Calculated properties

first transition state in the aqueous cleavage of the Si-O bond of Si(OH)3-OGe(OH)3 (a cluster model of SiGe's oxide) by HF with H3PO4, 3 further explicit waters, etchant at 1 mol/L, its parts already together, associative path; at this point: Si-F forms and H transfer
functional: B3LYP-D4/C-PCM
interatomic distance r(Si-O) for the bond to the departing group: 1.639 Å
abs(ν_imag): 231 cm^-1
internuclear distance of the nascent Si–F bond: 2.196 Å
angle between the incoming and leaving groups at the reaction center: 83 °

second intermediate in the aqueous cleavage of the Si-O bond of Si(OSiH3)3-OSiH3 (a cluster model of SiO2) by two HF, 3 further explicit waters, etchant at 1 mol/L, its parts already together, associative path; at this point: adduct
functional: B3LYP-D4/C-PCM
interatomic distance r(Si-O) for the bond to the departing group: 1.644 Å
internuclear separation R(Si–F) of the new bond: 1.713 Å
angle of the new bond relative to the bond to the leaving group: 94 °